Computed values

Compound & Case & Functional & Remark & Core-level O 1s binding energy (from the vacuum level of the adsorbate-free surface, calibrated to one measured line) [eV] & Core-level O 1s binding-energy shift (relative to the substrate's own line) [eV] \\
\hline
(101)-oriented α-cristobalite SiO$_2$ with a single-silanol surface concentration of 4.9 × 10¹⁴ cm⁻² & surface O atom (bonded to Si, and to Sn of the adsorbate; 0.1 Å above the adsorbate-free surface's top heavy atom) beside the adsorbed product of the step O-H* + Sn(NMe2)4 → O-Sn(NMe2)3* + HNMe2, surface concentration Γ = 0.61 nm⁻² & PBEsol ΔSCF on r²SCAN+rVV10 geometries & its lab check passed, but had no case like this; the product may have lower forms & 537.21 & -0.73 \\